1. Bi2FeO6 (space group Pnnm, No. 58): HSE magnetic moment per atom 0.26 μB per atom
2. Ag2CuFeO4 (space group P2/m, No. 10): r²SCAN magnetic moment per atom 0.37 μB per atom
3. Ni7Ti (space group P-6m2, No. 187), lattice parameters set to VNi7 values: r²SCAN magnetic moment per atom 0.29 μB per atom
4. Sr2CrSbO6 (space group C2/m), spins parallel: GGA-PBEsol magnetic moment per atom 0.30 μB per atom
5. Au3Ni4 (space group C2/m, No. 12), lattice parameters set to Rh3Ni4 values: GGA-PBEsol magnetic moment per atom 0.18 μB per atom
6. Mn3Pt5 (space group P2/m, No. 10), (001)-plane biaxial strain: -1%: HISS magnetic moment per atom 0.00 μB per atom
7. Ir3Ni3Cd2 (space group Pmmm): GGA-PBEsol magnetic moment per atom 0.03 μB per atom
8. Ni5Cu (space group P4/mmm): SCAN magnetic moment per atom 0.58 μB per atom
9. Mg3MnO4 (space group Cmmm, No. 65): AM05 (remark: not the ground state) magnetic moment per atom 0.62 μB per atom
10. RbNdS2 (space group R-3m): HSE magnetic moment per atom 0.75 μB per atom
11. CuMnO2 (space group P-1), +2% biaxial strain in the (001) plane, other dimensions held: SCAN magnetic moment per atom 0.00 μB per atom
12. cubic Laves phase uranium dialuminide, +1% axial strain in the [001] direction: GGA-PBEsol magnetic moment per atom 0.77 μB per atom